Calculated properties

## subsurface interstitial C under the Si-terminated ZrSi2(021) surface, axes c < a < b, 1.6 C atoms/nm², most stable site up to 2.58 Å deep
rev-vdW-DF2 results
remark: this method missed its lab check on pure metals; a host atom moved far off its site
absorption energy (μ_C = E(CH4) − 2 E(H2), gas-phase references, exothermic negative): 2.09 eV
energy referenced to carbon adsorbed on the surface: 0.66 eV

## B at a subsurface interstitial site of the N-terminated ε-phase TaN(10-11) surface, B: 1.2 at./nm², strongest-binding site 2.15–4.3 Å deep
RPBE on rescaled rev-vdW-DF2 geometries results
remark: the same calculation in rev-vdW-DF2 missed its lab check on pure metals
absorption energy of B relative to BH3(g) − 3/2 H2(g) (negative = exothermic): 3.23 eV
energy referenced to boron adsorbed on the surface: 3.34 eV

## subsurface interstitial Cl under the Si-terminated hexagonal MoSi2(10-11) surface, Cl: 1.4 at./nm², strongest-binding site 2.15–4.3 Å deep
BEEF-vdW on rescaled rev-vdW-DF2 geometries results
remark: the same calculation in rev-vdW-DF2 missed its lab check on pure metals; metastable, as a structure with a displaced host atom lies over 1 eV lower
energy of absorption per Cl atom from HCl gas, releasing ½ H2 gas (negative for exothermic uptake): 8.15 eV
energy referenced to chlorine adsorbed on the surface: 9.28 eV